DFT results

one He atom on free-standing monolayer 1H-MoS2 with a vacancy of one Mo and all its six S neighbours / transition-state theory on r2SCAN+rVV10 (remark: not checked against measurements; the empty opening is metastable; rough, by a factor of ten or more; no tunnelling) / log10 of the crossing frequency in s⁻¹ through a single pore from the gas at 1 bar, 25 °C 0.1 / decadic logarithm of the pre-exponential factor for sheet penetration (s⁻¹ per opening, free-gas reference at 1 bar, 25 °C) 7.2 / log10 of the crossing frequency in s⁻¹ through a single pore from the gas at 1 bar, 400 °C 4.2 / decadic logarithm of the pre-exponential factor for sheet penetration (s⁻¹ per opening, free-gas reference at 1 bar, 400 °C) 7.4
one F atom on free-standing graphene with a divacancy whose 4 rim atoms each carry one H / transition-state theory on HSE06-D3(BJ) on r2SCAN+rVV10 geometries (remark: not checked against measurements; the highest hop lies on one face, not in the crossing; rough, by a factor of ten or more; no tunnelling) / log10 k (k in s⁻¹) for crossing the sheet's penetration barrier at 25 °C, starting from the landing site -23.5 / log10 k (k in s⁻¹) for crossing the sheet's penetration barrier at 400 °C, starting from the landing site -3.0
one Cl atom on free-standing monolayer 1H-MoS2 with two S vacancies, one in each face and as close as they can be / transition-state theory on rev-vdW-DF2 on r2SCAN+rVV10 geometries (remark: not checked against measurements; bonds of the sheet break open; rough, by a factor of ten or more; no tunnelling) / log10 k (k in s⁻¹) for crossing the sheet's penetration barrier at 25 °C, starting from the landing site -42.8 / log10 k (k in s⁻¹) for crossing the sheet's penetration barrier at 400 °C, starting from the landing site -12.0
one N atom on free-standing graphene with a six-atom hole (one ring) whose 6 rim atoms are replaced by O / transition-state theory on HSE06-D3(BJ) on r2SCAN+rVV10 geometries (remark: not checked against measurements; bonds of the sheet break open; only between two bound sites, not for getting free; leaving the opening costs more; rough, by a factor of ten or more; no tunnelling) / log10 k (k in s⁻¹) for crossing the sheet's penetration barrier at 25 °C, starting from the landing site 5.4 / log10 k (k in s⁻¹) for crossing the sheet's penetration barrier at 400 °C, starting from the landing site 9.7
one Br atom on suspended single-layer hexagonal BN containing a one-ring (six-atom) vacancy with 6 edge atoms each passivated by a single H / transition-state theory on r2SCAN+rVV10 (remark: not checked against measurements; the atom probably desorbs more easily than it passes; rough, by a factor of ten or more; no tunnelling) / log10 k (k in s⁻¹) for crossing the sheet's penetration barrier at 25 °C, starting from the landing site -12.4 / log10 ν₀ for crossing through the sheet from the landing site, 25 °C (ν₀ in s⁻¹) 11.3 / log10 k (k in s⁻¹) for crossing the sheet's penetration barrier at 400 °C, starting from the landing site 0.8 / log10 ν₀ for crossing through the sheet from the landing site, 400 °C (ν₀ in s⁻¹) 11.3
one H atom on free-standing monolayer 1H-MoS2 with one S vacancy in the upper face / transition-state theory on RPBE-D3(0) on r2SCAN+rVV10 geometries (remark: not checked against measurements; rough, by a factor of ten or more; no tunnelling) / log10 of the penetration rate constant in s⁻¹ from the landing site when arriving from above, 25 °C -21.3 / log10 of the penetration rate constant in s⁻¹ from the landing site when arriving from above, 400 °C -2.2
Cl-graphene system (single atom, defect-free sheet, no substrate) / transition-state theory on HSE06-D3(BJ) on r2SCAN+rVV10 geometries (remark: not checked against measurements; bonds of the sheet break open; the atom probably desorbs more easily than it passes; rough, by a factor of ten or more; no tunnelling) / log10 k (k in s⁻¹) for crossing the sheet's penetration barrier at 25 °C, starting from the landing site -226.9 / log10 k (k in s⁻¹) for crossing the sheet's penetration barrier at 400 °C, starting from the landing site -94.6
single H2S molecule on a free-standing h-BN monolayer containing a ten-atom hole of two fused rings, with one H on each of its 8 rim atoms, after relaxation the defect differs on its two sides, one called upper / transition-state theory on RPBE-D3(0) on r2SCAN+rVV10 geometries (remark: not checked against measurements; rough, by a factor of ten or more; no tunnelling) / log10 of the crossing frequency in s⁻¹ through a single pore from the gas at 1 bar, 25 °C 4.5 / log10 of the crossing frequency in s⁻¹ through a single pore from the gas at 1 bar, 400 °C 5.2